[RPBE on rescaled rev-vdW-DF2 geometries] Ru in place of one Si atom in the top plane of the Mo/Si-terminated tetragonal MoSi2(110) surface (remark: the same calculation in rev-vdW-DF2 missed its lab check on pure metals): ΔE_sub (Ru from Ru(s), Si to Si(s)) = 0.11 eV, E_seg (vs. equivalent site 4.5 Å deep, negative when this site is preferred) = -2.96 eV